{"formula": "VBaF6", "sg": "R-3m", "xc": "AM05", "maximum site-projected spin moment [Bohr magnetons]": 0.920}
{"formula": "NbRh3", "sg": "Pm-3m", "case": "Si substituting for Rh, 4.17% Si", "xc": "vdW-DF-cx", "DOS within ~0.4 eV of E_F [states/eV per atom]": 0.566}
{"formula": "FePtNi2", "sg": "I4/mmm", "case": "(100) surface, 3.6 Å film", "xc": "GGA-PBEsol", "magnetization M [μB per atom]": 1.23}
{"formula": "Sc6SeS5(010) slab", "sg": "C2/m", "case": "11.0 Å slab", "xc": "HSE", "DOS within ~0.2 eV of E_F [states/eV per atom]": 0.269}
{"formula": "NiCoTaSi3", "sg": "R3m", "case": "In_Si center (next to 3 Co and 1 Ni), substituted fraction x = 1/12", "xc": "optPBE-vdW", "DOS within ~0.4 eV of E_F [states/eV per atom]": 0.255}
{"formula": "Pt9Fe2Sc", "sg": "P4/mmm", "xc": "PET-OMat-S (machine-learned potential)", "remark": "not the ground state", "E_f [eV atom⁻¹]": -0.48}
{"formula": "Ir2SrAs2(100) slab", "sg": "I4/mmm", "case": "6.1 Å slab", "xc": "r²SCAN", "WF [eV]": 4.19}
{"formula": "Zn3Fe3Sc6B2C", "sg": "C2/m", "xc": "GGA-PBEsol", "DOS within ~0.4 eV of E_F [states/eV per atom]": 0.656, "maximum site-projected spin moment [Bohr magnetons]": 0.214}